Calculated properties

When GaAl2BP4 (Pmm2) is calculated with MACE-MPA-0 (machine-learned potential), the volume is 18 Å³ per atom.